First-principles data

[r²SCAN] orthorhombic Ir₂PdMgO₆ (Cmmm): mean net atomic charge of Mg from Bader analysis = 1.77 e, mean net atomic charge of Pd from Bader analysis = 0.98 e, mean net atomic charge of Ir from Bader analysis = 1.76 e, mean net atomic charge of O from Bader analysis = -1.05 e
[r²SCAN] monoclinic Zn₂PdLa₂ (C2/m): mean net atomic charge of La from Bader analysis = 1.24 e, mean net atomic charge of Pd from Bader analysis = -1.19 e, mean net atomic charge of Zn from Bader analysis = -0.65 e
[r²SCAN+rVV10] orthorhombic Mg₂Sr₅Sb₅F (Cmcm): mean net atomic charge of Sr from Bader analysis = 1.44 e, mean net atomic charge of Mg from Bader analysis = 1.51 e, mean net atomic charge of Sb from Bader analysis = -1.86 e, mean net atomic charge of F from Bader analysis = -0.90 e
[r²SCAN] orthorhombic InZn₂Ca (Pmma): mean net atomic charge of Ca from Bader analysis = 1.33 e, mean net atomic charge of Zn from Bader analysis = -0.31 e, mean net atomic charge of In from Bader analysis = -0.70 e
[r²SCAN+rVV10] orthorhombic WNiRb₂S₄ (Fddd): mean net atomic charge of Rb from Bader analysis = 0.83 e, mean net atomic charge of Ni from Bader analysis = 0.35 e, mean net atomic charge of W from Bader analysis = 1.61 e, mean net atomic charge of S from Bader analysis = -0.91 e
[r²SCAN+U] RbMo(SO4)2 (P-3): mean net atomic charge of Rb from Bader analysis = 0.92 e, mean net atomic charge of Mo from Bader analysis = 2.15 e, mean net atomic charge of S from Bader analysis = 4.10 e, mean net atomic charge of O from Bader analysis = -1.41 e
[r²SCAN] tetragonal Ga₂IrRhCa (I-4m2): mean net atomic charge of Ca from Bader analysis = 1.46 e, mean net atomic charge of Rh from Bader analysis = -0.71 e, mean net atomic charge of Ir from Bader analysis = -1.14 e, mean net atomic charge of Ga from Bader analysis = 0.19 e
[r²SCAN] monoclinic Ir₂RuLa₅ (Cm): mean net atomic charge of La from Bader analysis = 1.08 e, mean net atomic charge of Ru from Bader analysis = -1.68 e, mean net atomic charge of Ir from Bader analysis = -1.87 e
[r²SCAN+rVV10] monoclinic C₆H₁₄ClNO₅ (P2₁): mean net atomic charge of C from Bader analysis = 0.57 e, mean net atomic charge of H from Bader analysis = 0.31 e, mean net atomic charge of O from Bader analysis = -1.17 e, mean net atomic charge of N from Bader analysis = -1.16 e, mean net atomic charge of Cl from Bader analysis = -0.75 e
[r²SCAN] monoclinic YTaO₄ (yttrium orthotantalate) (P2₁/c): mean net atomic charge of Y from Bader analysis = 2.29 e, mean net atomic charge of Ta from Bader analysis = 3.04 e, mean net atomic charge of O from Bader analysis = -1.33 e
[r²SCAN+rVV10] rhombohedral La₈As₄PS₃ (R-3m): mean net atomic charge of La from Bader analysis = 1.65 e, mean net atomic charge of As from Bader analysis = -1.74 e, mean net atomic charge of P from Bader analysis = -1.81 e, mean net atomic charge of S from Bader analysis = -1.48 e
[r²SCAN+rVV10] triclinic C₇H₁₀BrNO₄S (P-1): mean net atomic charge of C from Bader analysis = 0.03 e, mean net atomic charge of H from Bader analysis = 0.26 e, mean net atomic charge of O from Bader analysis = -1.39 e, mean net atomic charge of N from Bader analysis = -1.21 e, mean net atomic charge of S from Bader analysis = 4.05 e, mean net atomic charge of Br from Bader analysis = -0.09 e
[r²SCAN+U] tetragonal Cr₂AcLaO₈ (I-4m2): mean net atomic charge of La from Bader analysis = 2.26 e, mean net atomic charge of Cr from Bader analysis = 2.12 e, mean net atomic charge of Ac from Bader analysis = 2.38 e, mean net atomic charge of O from Bader analysis = -1.11 e
[r²SCAN] NaPtTeO6 (P-31c): mean net atomic charge of Na from Bader analysis = 0.90 e, mean net atomic charge of Pt from Bader analysis = 1.81 e, mean net atomic charge of Te from Bader analysis = 3.33 e, mean net atomic charge of O from Bader analysis = -1.01 e
[r²SCAN+rVV10] monoclinic CuCs₄P₂Cl₁₂ (C2/m): mean net atomic charge of Cs from Bader analysis = 0.87 e, mean net atomic charge of Cu from Bader analysis = 0.97 e, mean net atomic charge of P from Bader analysis = 1.34 e, mean net atomic charge of Cl from Bader analysis = -0.60 e
[r²SCAN+rVV10] rhombohedral Bi₂BeFr₄ (R-3m): mean net atomic charge of Fr from Bader analysis = 0.67 e, mean net atomic charge of Be from Bader analysis = 1.26 e, mean net atomic charge of Bi from Bader analysis = -1.97 e
[r²SCAN] Ta3Mo3N4 (P4mm): mean net atomic charge of Ta from Bader analysis = 1.75 e, mean net atomic charge of Mo from Bader analysis = 0.51 e, mean net atomic charge of N from Bader analysis = -1.70 e
[r²SCAN] tetragonal Zr₂₁S₈ (I4/m): mean net atomic charge of Zr from Bader analysis = 0.62 e, mean net atomic charge of S from Bader analysis = -1.64 e
[r²SCAN] tetragonal PdCeGeH (P4/nmm): mean net atomic charge of Ce from Bader analysis = 1.61 e, mean net atomic charge of Pd from Bader analysis = -0.57 e, mean net atomic charge of Ge from Bader analysis = -0.37 e, mean net atomic charge of H from Bader analysis = -0.67 e
[r²SCAN] rhombohedral SnRh₂La (R-3m): mean net atomic charge of La from Bader analysis = 1.52 e, mean net atomic charge of Rh from Bader analysis = -0.86 e, mean net atomic charge of Sn from Bader analysis = 0.19 e
[r²SCAN] tetragonal Zn₂TeS (P-4m2): mean net atomic charge of Zn from Bader analysis = 0.79 e, mean net atomic charge of Te from Bader analysis = -0.61 e, mean net atomic charge of S from Bader analysis = -0.96 e
[r²SCAN] orthorhombic Bi₂CoSc₅ (Pbam): mean net atomic charge of Sc from Bader analysis = 1.35 e, mean net atomic charge of Co from Bader analysis = -2.89 e, mean net atomic charge of Bi from Bader analysis = -1.94 e
[r²SCAN] tetragonal FeMn₂Ge (P4/mmm): mean net atomic charge of Mn from Bader analysis = 0.37 e, mean net atomic charge of Fe from Bader analysis = -0.05 e, mean net atomic charge of Ge from Bader analysis = -0.69 e
[r²SCAN] La2Ir3Sn5 (Cmc21): mean net atomic charge of La from Bader analysis = 1.48 e, mean net atomic charge of Ir from Bader analysis = -1.48 e, mean net atomic charge of Sn from Bader analysis = 0.30 e
[r²SCAN] Sr8Ca2La (C2/m): mean net atomic charge of Sr from Bader analysis = 0.54 e, mean net atomic charge of Ca from Bader analysis = -0.96 e, mean net atomic charge of La from Bader analysis = -2.37 e
[r²SCAN] tetragonal Ga₂Ca₃ (P4/mbm): mean net atomic charge of Ca from Bader analysis = 1.21 e, mean net atomic charge of Ga from Bader analysis = -1.81 e
[r²SCAN] orthorhombic In₃Zr₂Sc₃ (Immm): mean net atomic charge of Sc from Bader analysis = 1.25 e, mean net atomic charge of Zr from Bader analysis = 0.31 e, mean net atomic charge of In from Bader analysis = -1.46 e
[r²SCAN] Fe2Pt (Immm): mean net atomic charge of Fe from Bader analysis = 0.48 e, mean net atomic charge of Pt from Bader analysis = -0.96 e
[r²SCAN] orthorhombic Zn₄Y₂CaSi₄ (Immm): mean net atomic charge of Ca from Bader analysis = 1.37 e, mean net atomic charge of Y from Bader analysis = 1.66 e, mean net atomic charge of Zn from Bader analysis = -0.26 e, mean net atomic charge of Si from Bader analysis = -0.91 e
[r²SCAN] La6RhZn (I4/mmm): mean net atomic charge of La from Bader analysis = 0.49 e, mean net atomic charge of Rh from Bader analysis = -1.84 e, mean net atomic charge of Zn from Bader analysis = -1.12 e
[r²SCAN] tetragonal GaZnPt (P4₂/mmc): mean net atomic charge of Pt from Bader analysis = -1.24 e, mean net atomic charge of Zn from Bader analysis = 0.56 e, mean net atomic charge of Ga from Bader analysis = 0.67 e
[r²SCAN] tetragonal Ni₂SmP₂ (I4/mmm): mean net atomic charge of Sm from Bader analysis = 1.59 e, mean net atomic charge of Ni from Bader analysis = -0.02 e, mean net atomic charge of P from Bader analysis = -0.77 e